Simulation summary

Calculations on monoclinic Hf₀.₅Zr₀.₅O₂, space group P21/c, with Y on 6.25% and Ta on 6.25% of cation sites (epitaxially strained to the (001) plane of the polar phase at 0% biaxial strain, in its own lowest-energy orientation, single Hf₁₄Zr₁₄Y₂Ta₂O₆₄ SQS) with r2SCAN+rVV10 yield a Bader charge of Y (average) of 2.23 e, a Bader charge of Hf (average) of 2.72 e, a Bader charge of Zr (average) of 2.68 e, a Bader charge of Ta (average) of 3.04 e and a Bader charge of O (average) of -1.35 e.

With r2SCAN+rVV10, we obtain for Pca2₁ Hf₀.₅Zr₀.₅O₂ with 6.25% Y on cation sites, compensated by vacancies on 1.56% of O sites ((001) film, biaxial strain ε = -3%, one quasi-random cation arrangement in a Hf₁₅Zr₁₅Y₂O₆₃ cell) a Bader charge of Y (average) of 2.23 e, a Bader charge of Hf (average) of 2.72 e, a Bader charge of Zr (average) of 2.68 e and a Bader charge of O (average) of -1.35 e.

With r2SCAN+rVV10, we obtain for polar orthorhombic (Pca21) ZrO2 with Y on 6.25% of the cation sites and compensating vacancies on 1.56% of the O sites ((001) film at +3% biaxial strain, one quasi-random Zr30Y2O63 cell) a Bader charge of Y (average) of 2.25 e, a Bader charge of Zr (average) of 2.69 e and a Bader charge of O (average) of -1.35 e.

With r2SCAN+rVV10, we obtain for P42/nmc HfO₂ containing 6.25 cation% Y, 3.12 cation% Ti and compensating vacancies on 1.56% of O sites (fully relaxed Hf₂₉Y₂TiO₆₃ supercell, one special quasi-random structure) a Bader charge of Y (average) of 2.26 e, a Bader charge of Hf (average) of 2.74 e, a Bader charge of Ti (average) of 2.32 e and a Bader charge of O (average) of -1.37 e.

Calculations on antipolar orthorhombic (Pbca) ZrO2 with Y on 12.5% of the cation sites and compensating vacancies on 3.12% of the O sites, with the dopants filling adjacent cation planes in turn, normal to the polar phase's a axis (Zr₂₈Y₄O₆₂ cell at its equilibrium lattice parameters) with r2SCAN+rVV10 yield a Bader charge of Y (average) of 2.24 e, a Bader charge of Zr (average) of 2.68 e and a Bader charge of O (average) of -1.36 e.

With r2SCAN+rVV10, we obtain for tetragonal (P42/nmc) ZrO₂ co-doped with 6.25 at.% Y and 6.25 at.% Ta (cation basis) (epitaxially strained to the (001) plane of the polar phase at 0% biaxial strain, in its own lowest-energy orientation, single Zr₂₈Y₂Ta₂O₆₄ SQS) a Bader charge of Y (average) of 2.26 e, a Bader charge of Zr (average) of 2.70 e, a Bader charge of Ta (average) of 3.01 e and a Bader charge of O (average) of -1.34 e.

With r2SCAN+rVV10, we obtain for Y-doped antipolar orthorhombic Pbca Hf₀.₅Zr₀.₅O₂ with 6.25% Y on the cation sites and 1.56% charge-compensating O vacancies on the O sites (fully relaxed Hf₁₅Zr₁₅Y₂O₆₃ supercell, one special quasi-random structure) a Bader charge of Y (average) of 2.23 e, a Bader charge of Hf (average) of 2.73 e, a Bader charge of Zr (average) of 2.69 e and a Bader charge of O (average) of -1.36 e.

With r2SCAN+rVV10, we obtain for tetragonal (P42/nmc) Hf0.5Zr0.5O2 with Y on 12.5% of the cation sites and compensating vacancies on 3.12% of the O sites (clamped to the polar phase's (111) plane at 0% biaxial strain, in its own lowest orientation, one quasi-random Hf14Zr14Y4O62 cell) (remark: the tetragonal cell is distorted, and is tetragonal only on average) a Bader charge of Y (average) of 2.26 e, a Bader charge of Hf (average) of 2.72 e, a Bader charge of Zr (average) of 2.69 e and a Bader charge of O (average) of -1.37 e.